Compound  Symmetry  Case  experiment  Theory  Result
aluminum gallium nitride (Al5GaN6)  P31m, no. 157  -  -  PBE  calculated density 3.689 g/cm3; average distance from each atom to its closest neighbor 1.907 Å; unit-cell parameter a 5.444 Å; cell length c 5.063 Å; mean bond length between the N site and its 4 nearest neighbours 1.917 Å
wurtzite gallium(III) nitride  -  +2% uniaxial strain along [0001], other dimensions held  unstrained GaN (wurtzite, P63mc): band gap 3.39 eV (298 K)  GW (G₀W₀@PBE)  calculated band gap Eg 2.87 eV